We ran DFT-r2SCAN on a Hf<sub>Ir</sub> (q = 0) center (site 2 of 2) in HfMnIr<sub>2</sub> (Pmmm) (32-atom supercell) and found that its density of states N(E) averaged over approximately E<sub>F</sub> ± 0.4 eV is 0.417 states/eV per atom, its total magnetic moment per cell is 0.002 μ_B and its highest spin magnetic moment among all atomic sites is 3.904 μ_B.
When Pt substituting for Sn in D019 Ti3Sn (P63/mmc) (5.56% Pt) is calculated with r2SCAN+SOC (remark: doubtful: the average over energy may be far from the value at the Fermi level itself, and can even change the other way), the density of states N(E) averaged over approximately E<sub>F</sub> ± 0.4 eV is 1.095 states/eV per atom.
We ran DFT-r2SCAN on YCoGe (P4/nmm) and found that its density of states N(E) averaged over approximately E<sub>F</sub> ± 0.4 eV is 0.790 states/eV per atom.
We ran DFT-r2SCAN on a neutral Al vacancy (4-fold site) in La2Zn5Al3 (P-4m2) (40-atom cell) and found that its density of states N(E) averaged over approximately E<sub>F</sub> ± 0.4 eV is 0.468 states/eV per atom.
We ran DFT-PBEsol on CoCu<sub>8</sub> (Immm) and found that its density of states N(E) averaged over approximately E<sub>F</sub> ± 0.4 eV is 0.673 states/eV per atom, its spin polarization near the Fermi level is -47.99 % and its highest spin magnetic moment among all atomic sites is 1.075 μ_B.
We ran DFT-r2SCAN on a Va<sub>O</sub> (q = 0) center (site 1 of 4) in Ba<sub>2</sub>Ti<sub>5</sub>O<sub>9</sub> (P4/mmm) (32-atom supercell) and found that its density of states N(E) averaged over approximately E<sub>F</sub> ± 0.4 eV is 0.436 states/eV per atom.
We ran DFT-r2SCAN on a Va<sub>Au</sub> (q = 0) center in RhNiAuIn (F-43m) (32-atom supercell) and found that its density of states N(E) averaged over approximately E<sub>F</sub> ± 0.4 eV is 0.739 states/eV per atom.
We ran DFT-r2SCAN on Hf2Ta2Se7Te (Pm) and found that its density of states N(E) averaged over approximately E<sub>F</sub> ± 0.4 eV is 0.359 states/eV per atom.